monoclinic ZrSe₃ (P2₁/m) (+3% biaxial strain in the (001) plane) was studied in HSE03, where its computed minimum vertical band gap equals 1.422 eV.
Within DFT-LDA, rhombohedral Pb₂SeBr₂ (R3̄m) is found to have a computed minimum vertical band gap of 1.236 eV.